Simulation summary

r2SCAN with HSE06 band edges run on F₆GeK₂ [P-3m1, no. 164], Cl substituting for F (ClF) (remark: further charges may be stable) finished: ε(2+/+) − Ev = 1.08 eV, Ec − ε(2+/+) = 7.66 eV, ε(+/0) − Ev = 1.86 eV, Ec − ε(+/0) = 6.88 eV
DFT (r2SCAN) run on GeYZn(10-10) slab [P6₃/mmc, no. 194], top layer 0.5 Y (out of 2 Y), then Zn (out of ZnGe), Ge (out of ZnGe), 1.5 Y (out of 2 Y) and ZnGe finished: Δz of surface Y (positive away from the slab center) = -0.27 Å
DFT (r2SCAN) run on C₂Ti₂V(010) slab [C2/m, no. 12], top layer C2Ti2V, then C2Ti2V finished: Δz of surface Ti (positive away from the slab center) = -0.10 Å, Δz of surface C (positive away from the slab center) = 0.06 Å, Δz of surface V (positive away from the slab center) = -0.12 Å
hybrid DFT (HSE06) run on 4H-CSi, B-vacancy pair (BC–VSi) (remark: B_C–v_Si(-2) can rearrange into a lower defect; B_C–v_Si can rearrange into a lower defect) finished: μ_spin(q = -2) = 1 Bohr magnetons
r2SCAN with HSE06 band edges run on Mg₅O₆Zn [C2/m, no. 12], F substituting for O (FO), site 8j at 0.25 0.17 0.25, in the growth that favours it most (remark: further charges may be stable) finished: formation energy with the Fermi level at midgap = 0.48 eV
r2SCAN+rVV10 with HSE06 band edges run on O₉Se₂V₂ [P2₁/c, no. 14], Li interstitial (Liᵢ), in the growth that favours it most (remark: further charges may be stable) finished: formation energy with the Fermi level at midgap = -0.66 eV
DFT (r2SCAN) run on Mg2RhPt [Fm-3m], (100) surface, ending in half a plane of RhPt over 2 Mg finished: direction-averaged surface stress (tensile positive) = 0.5 N/m
DFT (r2SCAN) run on Sc4SeS2 [R-3m], (10-11) surface, ending in Sc over S and Sc finished: E_vac − EF = 2.76 eV
DFT (r2SCAN) run on IrLa₂O₆Zn [P2₁/c, no. 14] finished: volume per atom = 12.6 Å3/atom
hybrid DFT (HSE06) run on LuNbₓTa₁₋ₓO₄ (x = 0.9) [C2/c, no. 15], randomly mixed alloy finished: theoretical Eg = 5.24 eV
r2SCAN with HSE06 band edges run on TbErAg2Se4 [Cmm2], Sr on Ag's site, in the growth that favours it most finished: E_f(q = +1, EF = E_VBM) = 1.11 eV, E_f(q = 0, EF = E_VBM) = 2.92 eV
r2SCAN with HSE06 band edges run on In₄O₁₂Sn₃ [P1, no. 1], native O interstitial (Oᵢ) finished: ε(0/2-) − Ev = 2.16 eV, Ec − ε(0/2-) = 0.58 eV
DFT (r2SCAN) run on Ba₂V₀.₅As₁.₅O₇ [P-1, no. 2], randomly mixed alloy finished: mean nearest-neighbour V–O distance = 1.72 Å, mean nearest-neighbour As–O distance = 1.70 Å
r2SCAN+U on a learned potential's paths run on Mo₂O₁₂Y₅ [C2, no. 5], interstitial Y (Yᵢ) diffusion, ion charge: 3, path: the easiest finished: migration barrier Em = 2.37 eV
hybrid DFT (HSE06) run on La3CuSnSe7 [P63], La vacancy finished: ε(+/2-) − Ev = 0.59 eV, Ec − ε(+/2-) = 1.59 eV, ε(2-/3-) − Ev = 0.94 eV, Ec − ε(2-/3-) = 1.24 eV
DFT (r2SCAN) run on CdTe, Al migration by the interstitial mechanism, zinc-blende, charge +1 (remark: this method missed its lab check) finished: migration energy for three-dimensional diffusion = 0.58 eV
r2SCAN+rVV10 run on Ag₂F₈Ir [C2/m, no. 12] finished: magnetic moment per atom = 0.27 μB/atom
DFT (r2SCAN) run on BaF₁₁Hf₂(001) slab [Ibam, no. 72], top layer a half-occupied layer of F, then 2 F and Hf₂F₃ and, on the other side, top layer a half-occupied layer of F, then Ba (remark: The work function lies outside the usual range, so it may be wrong) finished: mean surface excess energy per unit area = 0.27 J/m^2, average isotropic surface stress (positive = tensile) = 0.3 N/m
DFT (r2SCAN) run on Ca₈In₃(010) slab [P-1, no. 2], top layer a half-occupied layer of Ca₂In, then Ca finished: surface energy per unit area = 0.73 J/m^2
r2SCAN+rVV10 with HSE06 band edges run on AsInSe₃ [Cmc2₁, no. 36], Se on the As site (SeAs), in the growth that favours it most (remark: further charges may be stable) finished: formation energy with the Fermi level at midgap = 0.96 eV
hybrid DFT (HSE06) run on HfO₄Zr [Pc, no. 7], Al-Mg pair (AlZr–MgHf), an ordered alloy (remark: the host may rearrange around Al_Zr–Mg_Hf(-1); Al_Zr–Mg_Hf can rearrange into a lower defect) finished: metastable ε(-/2-) − Ev = 1.57 eV, metastable Ec − ε(-/2-) = 4.01 eV
hybrid DFT (HSE06) run on molybdenite (MoS₂) [P6₃/mmc, no. 194], Nb-Se pair (NbMo–SeS) finished: complex binding energy (p-type limit, EF = Ev, energy released on pairing) = -0.04 eV, complex binding energy (EF = Ev + Eg/2, energy released on pairing) = -0.04 eV, complex binding energy (n-type limit, EF = Ec, energy released on pairing) = -0.04 eV, complex binding energy (neutral defects, energy released on pairing) = -0.04 eV
DFT (r2SCAN) run on Cu₄InMg(100) slab [F-43m, no. 216], top layer 2 Cu, then In finished: E_vac − EF = 4.38 eV
DFT (r2SCAN) run on LaSeF [P63/mmc], (0001) surface, ending in half a plane of Se over LaF finished: Δz of surface Se (positive away from the slab center) = -0.25 Å
r2SCAN+rVV10 with HSE06 band edges run on Rb2Pd3Se4 [Fddd], Sr on Rb's site, in the growth that favours it most (remark: further charges may be stable) finished: formation energy with the Fermi level at midgap = 1.25 eV
DFT (r2SCAN) run on Cu₂Sb(101) slab [P4/nmm, no. 129], top layer Cu, then Cu and Sb finished: direction-averaged surface stress (tensile positive) = -0.6 N/m
DFT (r2SCAN) run on Cu₃O₄Sr(120) slab [Cmmm, no. 65], top layer Cu3O4Sr, then Cu3O4Sr, from the bulk band edges finished: conduction band minimum below the vacuum level = 3.97 eV
DFT (r2SCAN) run on Cu₄Ge₄Y₃ [Immm, no. 71], dilute Ga impurity (remark: it replaces Ge; with a chemical potential of -0.69 eV for the replaced atom) finished: heat of solution with respect to the pure elemental solute = -0.35 eV
r2SCAN with HSE06 band edges run on Cd₂S₃Zn [Imm2, no. 44], Al substituting for Zn (AlZn) finished: ε(+/0) − Ev = 2.34 eV, Ec − ε(+/0) = 0.03 eV
r2SCAN with HSE06 band edges run on CuScSe₃Sr [P2₁/m, no. 11], Pr substituting for Sr (PrSr), in the growth that favours it most finished: formation energy with the Fermi level at midgap = 0.38 eV
r2SCAN+rVV10 run on rhombohedral Sb₂Se₃, pair of Sb_Se and Se_Sb antisite defects, charge: 0 finished: ΔE for site exchange of a nearby atom pair = 1.59 eV
DFT (r2SCAN) run on GaSb, vacancy-H pair (V_Ga–Hᵢ) finished: complex binding energy (V_Ga³⁻ + Hᵢ⁺ ⇌ (V_Ga-Hᵢ)²⁻, energy released on pairing) = 1.49 eV